First-principles data

At the r²SCAN shifted to the HSE06 gap level, PbTmCuSe₃ (Pnma, #62) shows a refractive index in the long-wavelength limit of 3.06, a clamped-ion dielectric permittivity ε(∞) of 9.39, a refractive index at a wavelength of 589 nm of 3.55, a long-wavelength refractive-index anisotropy of 0.097, a double refraction for 589 nm light of 0.197 and a lowest photon energy with direct absorption coefficient α_dir ≥ 1 μm⁻¹ of 2.20 eV.